First-principles data

tetragonal Al3Ir2Pt (P4/mmm)
functional: DFT-PBEsol
bulk modulus B: 228 GPa

rhombohedral LaTi2Zn9 (R-3m)
functional: PET-OMat-S (machine-learned potential)
bulk modulus B: 82 GPa

tetragonal GaHf4Si (I422)
functional: PET-MAD-S 1.6 (machine-learned potential)
bulk modulus B: 113 GPa

TaNbV2Ni12 (Fmm2)
functional: MACE-MPA-0 (machine-learned potential)
bulk modulus B: 208 GPa

monoclinic CdGa4O7 (C2/c)
functional: GFN1-xTB (tight binding)
bulk modulus B: 47 GPa

tetragonal AlMoTi2 (P4/mmm)
functional: DFT-PBEsol
bulk modulus B: 146 GPa

monoclinic MoN6Sc5 (C2/m)
functional: PET-OMat-S (machine-learned potential)
bulk modulus B: 210 GPa

V2ZrCrN4 (Pmmm)
functional: DFT-PBEsol
remark: doubtful
bulk modulus B: 269 GPa

hexagonal Cu3Ti4 (P6/mmm)
functional: EAM (force field)
bulk modulus B: 107 GPa

orthorhombic GeSSe3Zr (Cmc2_1)
functional: rVV10
bulk modulus B: 31 GPa

Cd4Hg3S6Se (Cm)
functional: DFT-PBEsol
bulk modulus B: 59 GPa

orthorhombic CdHg2SeTe2 (Imm2)
functional: DFT-PBEsol
bulk modulus B: 45 GPa

In6N2AsPSb2 (Cm)
functional: PET-OMAD-S (machine-learned potential)
bulk modulus B: 59 GPa

tetragonal Al12NbTaTi2 (P4/mmm)
functional: PET-OMat-S (machine-learned potential)
bulk modulus B: 113 GPa

orthorhombic Al3As3In3P2Sb (Pmm2)
functional: DFT-PBEsol
bulk modulus B: 64 GPa

monoclinic CsI2KO6 (Pm)
functional: DFT-PBEsol
bulk modulus B: 25 GPa

Ga2Te3Se2 (C2/m)
functional: PET-OMAD-S+D3(BJ) (machine-learned potential)
bulk modulus B: 32 GPa

monoclinic Ag3Cs4LiTe8Ti2 (C2)
functional: PET-MAD-S 1.6 (machine-learned potential)
bulk modulus B: 18 GPa

TiSi4C5 (Cm)
functional: SevenNet-l3i5+D3(BJ) (machine-learned potential)
bulk modulus B: 198 GPa

cubic BaO6SrTiZr (F-43m)
functional: DFT-PBEsol
bulk modulus B: 173 GPa

trigonal Br4Sb4SeTe3 (P3m1)
functional: MACE-MPA-0+D3(BJ) (machine-learned potential)
bulk modulus B: 21 GPa

cubic AlAu4Ga3Zr4 (P-43m)
functional: DFT-PBEsol
bulk modulus B: 130 GPa

rhombohedral Mo2Ru5 (R-3m)
functional: DFT-PBEsol
bulk modulus B: 314 GPa

orthorhombic La4N2Sb (Cmcm)
functional: DFT-r2SCAN
bulk modulus B: 75 GPa

rhombohedral Ga3O6Ti (R3)
functional: MACE-MPA-0 (machine-learned potential)
bulk modulus B: 172 GPa

HfZr2AlN (Cmcm)
functional: DFT-r2SCAN
bulk modulus B: 150 GPa

monoclinic Al6As5Ga4P2Sb3 (C2)
functional: MACE-MPA-0 (machine-learned potential)
bulk modulus B: 67 GPa

monoclinic C2N2NiSSe (Cm)
functional: r2SCAN+rVV10
bulk modulus B: 28 GPa

monoclinic Ag2BiK3NaSb (Pm)
functional: DFT-PBEsol
bulk modulus B: 19 GPa

cubic CoHfRuZr (F-43m)
functional: PET-OMat-S (machine-learned potential)
bulk modulus B: 164 GPa

monoclinic Ag12Au2In5 (C2/m)
functional: DFT-PBEsol
bulk modulus B: 98 GPa

CsKSiF6 (F-43m)
functional: SevenNet-l3i5 (machine-learned potential)
bulk modulus B: 15 GPa